With DFT-r2SCAN, we obtain for Hf$_{2}$Ti$_{3}$Ga$_{4}$ (10$\bar{1}$) [P2$_{1}$/c, monoclinic] a vacuum work function of 4.43 eV.